Computed values

stannite-type CuMn2InSe4, +1% uniaxial strain along [110]; r²SCAN+rVV10; magnetic moment: 0.0 μ_B/atom
CoPtNi2Al4 [P4mm]; r²SCAN; magnetic moment: 0.1 μ_B/atom
Mn3SO8 [P2]; r²SCAN-L (remark: not the ground state); magnetic moment: 0.9 μ_B/atom
Ti2Co4GaAl [P4/mmm]; OFR2; magnetic moment: 0.3 μ_B/atom
tetragonal rutile VO2, spins up-up-down-down; LDA; magnetic moment: 0.0 μ_B/atom
PdNi5 [P-62m]; r²SCAN; magnetic moment: 0.7 μ_B/atom
MnCoZrSi2 [I-4m2]; r²SCAN; magnetic moment: 0.9 μ_B/atom
CsTiI3 [P63/mmc], +1% biaxial strain in the (10-10) plane; MS-PBEl; magnetic moment: 0.4 μ_B/atom
GdSH [P4/nmm], at 6 GPa; PBEsol; magnetic moment: 2.3 μ_B/atom
TiNb2Pb [P42/mmc]; LDA; magnetic moment: 0.0 μ_B/atom
Zn2CrS4 [Fmm2]; LDA; magnetic moment: 0.3 μ_B/atom
LuMoO4 [I41/amd]; PBEsol; magnetic moment: 0.2 μ_B/atom
KNaPuCl6 [Cm], +3% biaxial strain in the (001) plane; HSE06; magnetic moment: 0.4 μ_B/atom
Ru2Ir9Co [P4/mmm], at 1.5 GPa; BLYP; magnetic moment: 0.1 μ_B/atom
Y2CrPt3Si4 [P-4m2]; v2-sregTM; magnetic moment: 0.2 μ_B/atom
cubic CoO [Fm-3m], +0.8% biaxial strain in the (110) plane; SOGGA (remark: not the ground state); magnetic moment: 1.3 μ_B/atom